Computed values

formula, system, method, remark, result
GeSe with an amorphous structure, "reaction Ge-Ge + NH3 → Ge-NH2 + H-Ge of one molecule with one Ge-Ge bond, cleaving one typical 2.47 Å bond, attacked Ge center with 2 Se and 2 Ge ligands, leaving Ge with 2 Se and 2 Ge, angles to the bond at the leaving atom 91°, 102° and 151°", PBE0-D3(BJ) on r2SCAN+rVV10 geometries, "barely checked against measurements; a learned potential made the glass; probably about 0.2 eV too low, to judge by coupled cluster on molecules", transition-state energy (relative to the free gas and the empty glass) 2.14 eV; activation barrier (from the molecule's lowest state beside the bond) 2.26 eV
clean (10-10) face of GaN in which one magnesium atom occupies the nearest like surface site sharing no bond with the reaction site, "reaction NH3(g) → NH2* + H* (dissociative adsorption; NH2 goes to the Ga atom and H to the N atom) at two bonded surface atoms (bare Ga and bare N), 1.32 nm² supercell", rev-vdW-DF2//r2SCAN+rVV10, r2SCAN+rVV10 missed its lab check on barriers, transition-state energy (relative to the separated reactants) -0.55 eV; reverse barrier 1.69 eV
methylated silica glass (SiCOH) with three Si atoms per methyl group (simulation cell Si₃₀C₁₀O₅₅H₃₀), "reaction Si-O + HBr → Si-Br + H-O of one molecule with one Si-O bond, single site chosen for low product energy, bond length: 1.63 Å, attacked Si coordination: 3 O + 1 C, leaving O coordination: 2 Si, bond angle at that O: 151°", r2SCAN on r2SCAN+rVV10 geometries, "barely checked against measurements; the glass is a bond-switching model; probably about 0.2 eV too low, to judge by coupled cluster on molecules", transition-state energy (relative to the free gas and the empty glass) 1.29 eV; activation barrier (from the molecule's lowest state beside the bond) 0.93 eV
a-BN (sp²), "reaction B-N + HBr → B-Br + H-N of one molecule with one B-N bond, averaged over 2 representative bonds", rev-vdW-DF2 on r2SCAN+rVV10 geometries, "barely checked against measurements; the glass is a bond-switching model; probably about 0.2 eV too low, to judge by coupled cluster on molecules; many such bonds gave no path; the molecule may have easier ways to react", transition-state energy (relative to the free gas and the empty glass) 2.35 eV; activation barrier (from the molecule's lowest state beside the bond) 2.10 eV
amorphous Y2O3, "reaction Y-O + NH3 → Y-NH2 + H-O of one molecule with one Y-O bond, at one 2.21 Å bond picked as typical, with the attacked Y bonded to 6 O, and the leaving O to 4 Y at angles of 94°, 106° and 132° to the bond", PBE0-D3(BJ) on r2SCAN+rVV10 geometries, "barely checked against measurements; a learned potential made the glass; other bonds change too; probably about 0.2 eV too low, to judge by coupled cluster on molecules; the search is unsure in glasses with a metal; the highest of 2 saddles; the attacked bond doesn't fully break; includes a lasting rearrangement of the glass", transition-state energy (relative to the free gas and the empty glass) 1.82 eV
amorphous Zr2Al2O7, "reaction Zr-O + HBr → Zr-Br + H-O of one molecule with one Zr-O bond, at one 2.19 Å bond picked as typical, with the attacked Zr bonded to 7 O, and the leaving O to 1 Al and 3 Zr at angles of 101°, 105° and 114° to the bond", r2SCAN on r2SCAN+rVV10 geometries, "barely checked against measurements; a learned potential made the glass; other bonds change too; probably about 0.2 eV too low, to judge by coupled cluster on molecules; the search is unsure in glasses with a metal; the highest of 2 saddles; the attacked bond doesn't fully break", transition-state energy (relative to the free gas and the empty glass) 4.69 eV; activation barrier (from the molecule's lowest state beside the bond) 0.25 eV
Nb₂O₅ with an amorphous structure, "reaction Nb-O + HBr → Nb-Br + H-O of one molecule with one Nb-O bond, at a typical Nb–O–Nb linkage of 166°, breaking bond 1.94 Å, target Nb bonded to 7 O, leaving O to 2 Nb", rev-vdW-DF2 on r2SCAN+rVV10 geometries, "barely checked against measurements; a learned potential made the glass; probably about 0.2 eV too low, to judge by coupled cluster on molecules; the search is unsure in glasses with a metal; the attacked bond doesn't fully break", transition-state energy (relative to the free gas and the empty glass) 1.11 eV; activation barrier (from the molecule's lowest state beside the bond) 0.19 eV
Hf₂Si₂O₅N₂ with an amorphous structure, "reaction Hf-N + HCl → Hf-Cl + H-N of one molecule with one Hf-N bond, search over bonds of this kind, lowest result", rev-vdW-DF2 on r2SCAN+rVV10 geometries, "barely checked against measurements; a learned potential made the glass; probably about 0.2 eV too low, to judge by coupled cluster on molecules; the search is unsure in glasses with a metal; the molecule may have easier ways to react; the attacked bond doesn't fully break", transition-state energy (relative to the free gas and the empty glass) 0.83 eV